Calculated properties

MgPb2Te4Zn (R3m); PBEsol (remark: without LO-TO splitting); highest phonon wavenumber at q = 0 (without LO–TO splitting): 255 cm^-1
VW2Mo5 (I4/mmm); r²SCAN (remark: without LO-TO splitting); highest phonon wavenumber at q = 0 (without LO–TO splitting): 278 cm^-1